First-principles data

Calculations on the B1 HfN (100) surface with r²SCAN (remark: on (100), next to Hf) yield an Ea(H2(g) dissociative adsorption, r2SCAN) of 0.129 eV, a H2 dissociation barrier relative to the adsorbed molecule at the r2SCAN level of 0.27 eV, a TS energy for H2 bond scission calculated with the r2SCAN meta-GGA of 0.13 eV and a r2SCAN final-state (FS) energy of H2 split into neighbouring adsorbates of -0.82 eV.
Calculations on the ordered Cd0.25Zn0.75O (102) surface (I-42m, no. 121) with r²SCAN yield a specific surface energy of 1.1 J/m².
Calculations on Ca3Ni4Ge4N3 (I4/mmm, no. 139) with r²SCAN yield a calculated electronic band gap of 0.0 eV.
Calculations on La4AgTe3 (P2/c, no. 13) with r²SCAN yield a shear modulus μ of 22 GPa and a Young's modulus E of 58 GPa.
Calculations on the Ag4Cd3Sn (100) surface (Pmma, no. 51) with the study of adsorption in the RPA (on RPBE's orbitals and structures) yield a RPA energy of atop CO relative to its most stable non-atop site of 0.09 eV.
With r²SCAN, we obtain for the Mg6Pt (110) surface (Cmcm, no. 63) a specific surface energy of 0.8 J/m².
Calculations on interstitial Ag (Ag_{i}) in Ca2Hf3O8 (C2/m, no. 12) with r²SCAN, against HSE06's band edges yield a donor level below the CBM of 1.17 eV, an acceptor ionization energy of 4.66 eV and a depth of the defect's deepest level from the nearer band edge of 1.49 eV.
With r²SCAN, we obtain for the (311) surface of Sr6In2O (Fm-3m) a specific surface energy of 0.5 J/m².